Calculated properties

crystal; space group; system; functional; remark; result
cubic scandium sesquioxide; -; N(O)-N(O), in its lowest form at each charge; DD-r²SCAN; "the supercell may bias an open shell's anisotropy; not checked against measurements"; "(dE_f/dε_∥)_min over orientations, (001) biaxial strain, tension positive, q = +2, EF = E_VBM -150 meV/%; maximum dE_f/dε over defect orientations for biaxial tensile strain in the (001) plane, q = +2, EF at the VBM 25 meV/%; lowest slope of formation energy vs. tensile strain among defect orientations, uniaxial stress along [110], charge +2, Fermi level at the valence band maximum -58 meV/%; upper limit over orientations of the formation energy vs. tensile strain slope, uniaxial stress along [110], charge +2, Fermi energy at the valence band edge 55 meV/%"
zinc-blende gallium monoarsenide; F4̄3m; Feᵢ center, charge +2, spin 2, about C3v symmetry; PBEsol on HSE06 geometries; -; "net unpaired spin on all arsenic atoms combined 0.85 electrons; net unpaired spin on all iron atoms combined 2.92 electrons; net unpaired spin on all gallium atoms combined 0.23 electrons"
CaF₂ (calcium difluoride); Fm3̄m; Taᵢ diffusion, path: the lowest for long-range travel, charge +2; r2SCAN; not checked against measurements; "migration barrier Em 3.01 eV; volume of migration, defined as +∂Em/∂p 12.3 Å³"
monoclinic ZrO2; P21/c; Si on Zr's site next to Y on Zr's site, charge 0, spin 1/2, about C1 symmetry, nucleus: Zr with 7 O at 2.05 to 2.27 Å, 2.27 Å from the atom with the most spin; DD-PBE0 on HSE06 geometries; a lower, rearranged state exists; "CQ(⁹¹Zr) -27.2 MHz; spin density integrated over the atom's Voronoi cell -0.006 electrons"
monoclinic HfO2; P21/c; W on Hf's site next to a vacancy of O, on the O site with 4 Hf neighbours at a mean 2.20 Å, net spin 2 μB at charge +2 and 1 μB at charge +1, in a metastable form at charge +2; DD-r²SCAN; "the host also self-traps holes; such barriers missed their lab check, and real ones can be far lower"; "classical thermal barrier for hole capture from the 1D configuration-coordinate model, starting charge state +1 1.73 eV; non-radiative hole-capture barrier by Marcus theory, starting from charge state +1 1.38 eV"
the gas-phase ligand exchange SiF3CH3 + Al(CH3)3 → SiF2(CH3)2 + Al(CH3)2F; -; -; ωB97M-V//ωB97X-D3(BJ); not checked against measurements; "enthalpy of reaction at 298 K -49.6 kJ/mol; molar Gibbs energy change on reaction at 100 °C and a pressure of 1 bar -53.4 kJ/mol; molar Gibbs energy change on reaction at 200 °C and a pressure of 1 bar -54.8 kJ/mol; molar Gibbs energy change on reaction at 300 °C and a pressure of 1 bar -56.2 kJ/mol; molar Gibbs energy change on reaction at 400 °C and a pressure of 1 bar -57.6 kJ/mol"
(001)-oriented polar orthorhombic ZrO₂ (space group Pca2_1) between short-circuited (0001)-oriented zirconium electrodes; -; 8 cation planes thick, hcp Zr strained to fit the film, abrupt single-domain model, polarization counted from cubic fluorite; RPBE on r²SCAN+rVV10 geometries; "the same calculation in HSE06 missed its lab check; the electrode is strained by up to 6.2%; an electrode reconstructed"; "electron barrier height for polarization directed away from the interface 0.60 eV; EC − EF at the interface that the polarisation points towards 0.45 eV"
the gas-phase protolysis TiFI3 + HI → TiI4 + HF; -; -; ωB97M-V//ωB97X-D3(BJ); this method missed its lab check on activation energies; enthalpic barrier at 298 K from infinitely separated reactants along the singlet reaction path 76.4 kJ/mol
α-Al2O3; R-3c; Be on Al's site, charge 0, spin 1/2, about C1 symmetry; DD-PBE0 on HSE06 geometries; -; "net unpaired spin on all aluminum atoms combined -0.02 electrons; net unpaired spin on all beryllium atoms combined 0.00 electrons; net unpaired spin on all oxygen atoms combined 1.02 electrons"
formation of CH₃N* and H* from adsorbed CH₃NH on (010)-oriented ScSi with Sc/Si surface termination (Miller indices for c < a < b); -; -; harmonic transition-state theory on optB88-vdW//rev-vdW-DF2; the same calculation in rev-vdW-DF2 missed its lab check on barriers; "log10 kf(200 °C) in s⁻¹ -2.5; log10 kf(300 °C) in s⁻¹ 0.1; log10 kf(400 °C) in s⁻¹ 2.0; log10 of the backward rate constant in site⁻¹ s⁻¹ at 300 °C and unit coverages 2.6"
zircon (ZrSiO₄); -; N(O) center, net spin 1 μB at charge +2 and 0 μB at charge +1, in a metastable form at charge +1; HSE06 + one-dimensional multiphonon theory; "one charge is never the lowest (negative U); the same atoms are lower as another defect; such values missed their lab check badly, and real capture can be far faster"; "direct MPE hole capture cross section at 300 K (initial charge +1) 2e-18 cm²; direct MPE hole capture cross section at 150 K (initial charge +1) 1.6e-19 cm²; direct MPE hole capture cross section at 450 K (initial charge +1) 6.1e-18 cm²; hole capture coefficient Cp at 300 K by direct multiphonon capture, initial charge state +1 1.2e-11 cm³/s; apparent activation energy Eσ for hole capture at charge +1, from the cross-section near 300 K 0.08 eV"
AlSb (F-43m) at 6.25% Be occupancy of the Al site (1.1×10²¹ Be atoms per cm³); -; periodic array of neutral dopants, at the undoped r2SCAN+rVV10 lattice, no spin-orbit coupling; LAK on r²SCAN geometries; the same calculation in HSE06 missed its lab check; "plasma effective mass of holes (undoped host, rigid bands, same carrier density) 0.446 m_0; unscreened plasmon energy of the undoped host at matched hole density in the rigid-band approximation (RBA) 1.82 eV"
an N vacancy near the interface of HfO2 on GaN(0001); -; 1.5 Å into the GaN from interface 1, the Ga face, (0001), of GaN against HfO2, at a site bonded to 4 Ga; HISS; "one site in one model; the defect moves or rebonds away from this site; includes a wider rearrangement of the stack; the same calculation in HSE06 missed its lab check"; "U_eff = E(q+1) + E(q−1) − 2E(q) at q = +1 3.50 eV; U_eff = E(q+1) + E(q−1) − 2E(q) at q = 0 -2.16 eV"
zinc-blende GeSi; F-43m; interstitial Pt, ordered model, neutral, 1e20 defects/cm³, 300 K, relaxation-time approximation; PBEsol (partly with r²SCAN force constants) + T-matrix and Boltzmann transport; "the same calculation in r2SCAN missed its lab check; may not be converged in the phonon mesh; from a small supercell, whose images affect the defect strongly; the real, disordered material conducts heat much less well; rough, as an atom is too loosely held to be harmonic"; "50% accumulation frequency of the lattice thermal conductivity 1.2 THz; phonon mean free path ℓ at which the normalised accumulated κ is 50% 390 nm"
oxygen vacancy with 2 incorporated hydrogen atoms near the interface of amorphous La₂O₃ on amorphous SiO₂; -; 1.6 Å into the amorphous SiO2 from interface 1; HSE06; "one site in one model; the passivant doesn't stay bonded at the defect; the defect moves or rebonds away from this site; an unsure charge correction; its depth differs with its charge; this method missed its lab check"; (+4/0) charge transition level above the VBM of amorphous La₂O₃ 2.80 eV
TaN (tantalum(III) nitride); Fm3̄m; unsupported (100) film with a thickness of 1.76 nm, made, 8 atomic layers, 300 K, current along [011], by projection on atomic spheres; r2SCAN; -; "relative contribution of atomic layer 1 from the top (tantalum and nitrogen) to the ballistic conductance 13.5 %; relative contribution of atomic layer 2 from the top (tantalum and nitrogen) to the ballistic conductance 14.1 %; relative contribution of atomic layer 3 from the top (tantalum and nitrogen) to the ballistic conductance 11.9 %; relative contribution of atomic layer 4 from the top (tantalum and nitrogen) to the ballistic conductance 10.5 %; relative contribution of atomic layer 5 from the top (tantalum and nitrogen) to the ballistic conductance 10.5 %; relative contribution of atomic layer 6 from the top (tantalum and nitrogen) to the ballistic conductance 11.9 %"
Ta (elemental tantalum); Im3̄m; vacancy-mediated migration of Ir, on Ta's site, paired with a vacancy of Ta; r2SCAN; not checked against measurements; "migration energy for three-dimensional diffusion 2.20 eV; highest transition-state energy among the impurity hops, referenced to the ground-state impurity–vacancy complex 2.20 eV; solute–vacancy binding energy (positive = attractive) 0.35 eV"
clean Ru(0001) surface; -; "band of the symmetric Ru-N stretch of N bonded to C and three Ru (mixed with the motion of the slab's own bonds; one mode per cell) at the reacting site after the step NMe2* → NMe* + CH3* (earlier: NMe2 is adsorbed alone), 1.0 nm² cell"; PBEsol; "such values missed their lab check in r2SCAN+rVV10; the product may have lower forms"; wave number (harmonic) 418 cm^-1
diamond-cubic germanium; Fd3̄m; Fe(Ge) center, at the measured lattice, charge -2, spin 2, about D2d symmetry, nucleus: Ge with 1 Fe at 2.40 Å and 3 Ge at 2.44 to 2.45 Å, 2.4 Å from the atom with the most spin, mean of 4 alike; PBEsol on HSE06 geometries; another electronic state than HSE06's; spin density integrated over the atom's Voronoi cell 0.043 electrons
two-step (AB) thermal ALD of Mo on single-crystal Mo(111), A = MoO₂I₂, B = Al(CH₃)₃; -; doses: 10 Pa for 2 s then 100 Pa for 10 s, with 5 s purges; a mean-field microkinetic model on RPBE//rev-vdW-DF2 (worse than guessing on published processes); "this model missed its lab check; a real surface may go on oxidising; saturation is unsure, as dense layers rebuild the surface; no growth of Mo, with solid C favoured; that may be false, as this functional puts deposition too far uphill"; net growth per cycle (GPC) of Mo at 100 °C 0.00 atoms/nm²
aqueous oxidation of the Si-H bond of SiH-H on an edge of a ten-atom cage cut from silicon and capped with H, as on a (100) face (a cluster model of silicon) by ClO⁻; -; 3 further explicit waters, etchant at 1 mol/L, multistep oxidation; ωB97M-V/C-PCM//B3LYP-D4; "this method missed its lab check; the change with temperature is unreliable; only the oxidant's O transfer was searched, and its Cl transfer may be much faster"; log10(k_Eyring/s⁻¹) per bond at 80 °C with 1 mol/L etchant -1.8
α-cristobalite SiO2(101) with 4.9 single silanols per nm²; -; "reaction O-Co(C5H5)* + N2H4 → O-Co(NHNH2)* + CpH (co-reactant's ligand exchange; following O-H* + CoCp2 → O-Co(C5H5)* + CpH; the grafted Co is bonded to one O and one OH of the surface), 1.63 nm² cell"; r²SCAN+rVV10; the reference surface isn't in its lowest form; zero-point vibrational energy (ZPVE) correction to the barrier height, measured from the adsorbed state -0.17 eV
BAs (F-43m) at 6.25% Si occupancy of the B site (2.3×10²¹ Si atoms per cm³); -; periodic array of neutral dopants, at the undoped r2SCAN lattice, no spin-orbit coupling; r2SCAN; the same calculation in HSE06 missed its lab check; "m*_opt (electrons) 0.407 m_0; unscreened plasma frequency 2.78 eV"
amorphous In-Zn oxide (In:Zn = 5:1); -; O atom (bonded to 2 In and 1 Zn at 1.89 to 2.15 Å), defect-free, quenched sample 7; LAK on r²SCAN geometries; "such values missed their lab check; a learned potential made the glass"; electric quadrupole coupling constant C_Q of the O-17 nucleus 5.11 MHz
fluorinated wz-ZnO(101̄0), 11.9 F nm⁻²; -; ligand transfer F* + HI → I* + HF, which hands I to a top Zn atom (originally bonded to 4 F and 1 O), 1.34 nm² cell; rev-vdW-DF2//r²SCAN+rVV10; "r2SCAN+rVV10 missed its lab check on barriers; a more strongly bound state lies off this path; the surface is metastable, as it has a lower form"; overall activation barrier including product desorption (maximum energy increase from any state to a subsequent one) 0.10 eV
amorphous In-Ga-Zn-O (In:Ga:Zn = 1:1:4); -; O atom (neighbours Zn at 1.89 Å (which has 4 O), Zn at 1.94 Å (4 O), Zn at 1.95 Å (4 O)), defect-free, quenched sample 6; LAK ΔSCF on r²SCAN geometries; "not checked against measurements; a learned potential made the glass"; ΔEB(O 1s) with respect to the pristine-film O average -0.64 eV
Ta₂AlC; P6₃/mmc; N at a vacancy trap on the Al sublattice, N next to 3 Al and 2 Ta, including the vacancy's formation, N taken from N2 gas, removed Al referred to the pure element; RPBE on rescaled r²SCAN geometries; "not checked against measurements; a site further from the vacancy may bind it more"; "energy of solution ΔE_sol (ZPE not included) 1.87 eV; ZPE-corrected solution energy (ZPE from r2SCAN) 1.91 eV"
Ag migration in bulk fcc Ir; -; -; r2SCAN; this method missed its lab check; diffusion activation energy Q, including any defect formation 4.04 eV
hexagonal lanthanum sesquioxide; P3̄m1; Hf(La)-V(La), charge 0, on the O site with 4 La at 2.37 to 2.45 Å; r2SCAN; -; "Bader charge on a single La atom at 3.4 Å from the defect centre 2.07 e; net Bader charge of one oxygen atom located 3.4 Å from the center of the defect, for the lower-valued of 2 kinds of site there -1.41 e; Bader charge of one O atom 3.4 Å from the defect center (higher value of the 2 types at that distance) -1.34 e; O Bader charge (mean of 2 atoms, 3.5 Å from defect centre) -1.38 e; net Bader charge of one oxygen atom located 3.9 Å from the center of the defect, for the lower-valued of 2 kinds of site there -1.39 e; Bader charge of one O atom 3.9 Å from the defect center (higher value of the 2 types at that distance) -1.33 e"
reaction Ni(CH3CH(CH2)CH3)Cl* → Ni(CH3C(CH2)CH3)Cl* + H* on Al-terminated NiAl(100); -; -; rev-vdW-DF2; "this method missed its lab check; the barrier may be too low, as DFT didn't follow the whole path"; forward activation barrier from the adsorbed reactant 0.32 eV
Mn solute at the coincidence interface between Ru(0001) and Ti(0001); -; one solute atom per 1.01 nm², matched at 16:13 surface cells, rotated by 13.9°, Ti strained by 2.2% and 2.2%; PBEsol; "not checked against measurements; an idealized interface, with no sites tried inside the Ti"; impurity segregation energy from substitutional solution in bulk ruthenium, energetically most favourable site (negative if bound) -0.04 eV
SiC (carborundum); P6₃mc; O_C at the Si core of the vacancy-type Frank partial, 4H polytype, Burgers vector 1/4[0001], line along ⟨11-20⟩, fault plane (0001), lowest core structure found, one defect per 12.3 Å of line; dielectric-dependent r²SCAN hybrid on r²SCAN geometries; the same calculation in r2SCAN missed its lab check in Si; binding energy to the dislocation (positive = attractive) for a mid-gap Fermi level, charge state 0 at the core and +2 in the bulk 1.61 eV